Task: estimate the r²SCAN molecular dynamics result for the recoil ejection of SiH from the surface of surface obtained by adding 0.8 HBr units per nm² to clean Si(100) with p(2×2) dimer buckling (SiH group with 3 Si–Si bonds to the solid and its Si at 2.02 Å below the outermost atom, launched as a whole along the outward normal, 1.18 nm² surface cell, T = 0 K) (remark: this method missed its lab check on differences between elements' cohesive energies).
Answer: threshold recoil energy 7.96 eV and ratio of threshold recoil energy to frozen-atom removal energy 1.19

Task: estimate the RPBE//rev-vdW-DF2 result for the nitrogen adatom on the (0001) face of ruthenium with a pre-existing C5H5 adlayer of 1.9 rings per nm² (1.59 nm² surface supercell) (remark: the same calculation in rev-vdW-DF2 missed its lab check on clean surfaces).
Answer: formation energy relative to NH3(g) and H2(g) 0.12 eV